First-principles data

monoclinic NiCr2Te4 in C2/m / WC (remark: doubtful: it includes the strain energy of another functional's geometry) / formation energy from the elements -0.11 eV per atom
rutile-type zirconia / PBE / formation energy from the elements -3.45 eV per atom [experimental value: ZrO2 (phase not stated): formation enthalpy = -260 kcal/mol]
rhombohedral InGaSe2 in R3m, ultrathin sheet, 1-layer slab / LDA (remark: doubtful: it includes the strain energy of another functional's geometry) / formation energy from the elements -0.44 eV per atom
monoclinic Si2SnGe in Pm / PBE / formation energy from the elements 0.09 eV per atom
tetragonal BaSrCuWO6 in I-4 / vdW-DF-cx (remark: doubtful: it relaxed to a cell whose proportions differ from the given one's by over 8%) / formation energy from the elements -2.60 eV per atom
YSc5N6 in C2/m / PET-MAD-S 1.6 (machine-learned potential) / formation energy from the elements -2.15 eV per atom
Bi2Sb2Se5S, ultrathin sheet / LDA (remark: doubtful: it includes the strain energy of another functional's geometry) / formation energy from the elements -0.25 eV per atom
In4Sb3As in P-43m / PET-OMAD-S (machine-learned potential) / formation energy from the elements -0.09 eV per atom
tetragonal strontium titanate / r2SCAN / formation energy from the elements -3.48 eV per atom [experimental value: SrTiO3 (Pm-3m): formation enthalpy = -3.4666 eV/atom (298 K)]
monoclinic In5AlN6 in P2/m / PET-OMat-S+D3(BJ) (machine-learned potential) / formation energy from the elements -0.06 eV per atom
PdPtBr2Cl2, ultrathin sheet / PBEsol / formation energy from the elements -0.43 eV per atom
hexagonal Mn2SbBi in P-6m2 / SevenNet-l3i5 (machine-learned potential) / formation energy from the elements 0.07 eV per atom
tetragonal Ti2AuCu in P4mm / WC (remark: doubtful: it includes the strain energy of another functional's geometry) / formation energy from the elements -0.32 eV per atom
SnSi4Ge11 in Pm / PBEsol / formation energy from the elements 0.04 eV per atom
InGa4As5 in Imm2 / PBE / formation energy from the elements -0.32 eV per atom
In3GaSe2S2 in P3m1 / PBEsol+D3(BJ) (remark: doubtful: it includes the strain energy of another functional's geometry) / formation energy from the elements -0.49 eV per atom
orthorhombic Sc2PdCdZn2 in Amm2 / PBE+rVV10L (remark: doubtful: it includes the strain energy of another functional's geometry) / formation energy from the elements -0.42 eV per atom
monoclinic Mg2ZnO3 in P2_1/m / MACE-MPA-0 (machine-learned potential) / formation energy from the elements -2.37 eV per atom
trigonal In4Al3GaP8 in P3m1 / RPBE (remark: doubtful: it includes the strain energy of another functional's geometry) / formation energy from the elements -0.38 eV per atom
cubic Sr2GaVO6 in Fm-3m / TPSS (remark: doubtful: it includes the strain energy of another functional's geometry) / formation energy from the elements -2.59 eV per atom
monoclinic GaAl5P2As4 in Cm / PBE / formation energy from the elements -0.50 eV per atom
orthorhombic La2YSe3 in Immm / PET-OMAD-S (machine-learned potential) / formation energy from the elements -1.86 eV per atom
hexagonal ScCuSi in P-62m / PET-OMAD-S (machine-learned potential) / formation energy from the elements -0.73 eV per atom
monoclinic In5GaAs2PSb3 in Pm / PBEsol / formation energy from the elements -0.11 eV per atom